Calculated properties

Compound  Space group  System  Method  Electronic permittivity by independent particles on HSE06's bands
AlAgTeSe  I212121  wavelength: 589  HSE06 with independent particles  6.32
ZnSrAsF  P4/nmm  wavelength: 700  HSE06 with independent particles  6.89